Calculated properties

r2SCAN+rVV10 predicts that amorphous As19Ge9S72 (remark: a learned potential made the glass) has a harmonic heat capacity (500 K) of 0.543 J/(g K) and a harmonic heat capacity (600 K) of 0.551 J/(g K).
r2SCAN+rVV10 predicts that amorphous Ta38Al36Ti26 oxide (remark: a learned potential made the glass) has a mean Born charge (Al) of 3.17 e, a mean Born charge (O) of -2.27 e, a mean Born charge (Ta) of 5.78 e and a mean Born charge (Ti) of 4.67 e.
r2SCAN+rVV10 gives amorphous In28.7Ga4.8Sn3.6Zn2.8O60.2 (remark: a learned potential made the glass) a density of 6.56 g/cm³.
r2SCAN+rVV10 predicts that amorphous Si23.1Mg15.4O61.5 (remark: a learned potential made the glass) has a harmonic heat capacity (500 K) of 1.01 J/(g K) and a harmonic heat capacity (600 K) of 1.07 J/(g K).